| Formula | Symmetry | System | Method | Remark | Formation energy [eV/atom] | measured |
|---|---|---|---|---|---|---|
| BiBr | C2/m | - | PBE+D3+SOC | doubtful: it includes the strain energy of another functional's geometry | -0.73 | - |
| Cd6SeTe5 | No. 8 | - | PBEsol+D3(BJ) | doubtful: it includes the strain energy of another functional's geometry | -0.29 | - |
| FeCoAs2 | No. 31 | - | DFT (PBEsol) | - | -0.35 | - |
| Na3BiO4 | No. 13 | - | MACE-MPA-0 (machine-learned potential) | - | -1.51 | formation enthalpy -291 kcal/mol (298 K) |
| Cs3P2BrCl8 | No. 12 | - | DFT (r2SCAN) | - | -1.40 | - |
| ScTaGe4 | No. 22 | - | MACE-MPA-0 (machine-learned potential) | - | -0.35 | - |
| GaBSb2 | No. 160 | - | PET-OMat-S (machine-learned potential) | - | 0.29 | - |
| InGaSe2 | No. 8 | - | PBE+rVV10L | doubtful: it includes the strain energy of another functional's geometry | -0.51 | - |
| In2TeSe | No. 186 | 2D slab, 1-layer | r2SCAN+D3(BJ) | - | -0.48 | - |
| Sn2Ge2SSe3 | No. 6 | 2D slab, 1-layer | PET-MAD-S 1.6 (machine-learned potential) | doubtful: it includes the strain energy of another functional's geometry | -0.28 | - |
| BaGeO3 | P212121 | - | LAK | doubtful: it includes the strain energy of another functional's geometry | -2.58 | - |
| Sn2PbSiGe4 | No. 6 | - | DFT (PBEsol) | - | 0.16 | - |